Computed values

## 4H-SiC [P63mc], interstitial Fe, net spin 3 μB at charge +1 and 2 μB at charge 0, in a metastable form at charge +1
HSE06 + one-dimensional multiphonon theory results
remark: from an extrapolated curve; other routes probably dominate; such values missed their lab check badly, and real capture can be far faster
hole capture cross section by direct multiphonon emission at 150 K for the defect in charge state 0: 4.8e-23 cm²
hole capture cross section by direct multiphonon emission at 450 K for the defect in charge state 0: 1.9e-22 cm²
C$_p$ (300 K, direct multiphonon capture, defect charge q = 0 before capture): 6.7e-16 cm³/s
activation energy of the hole capture cross section near 300 K for charge state 0: 0.04 eV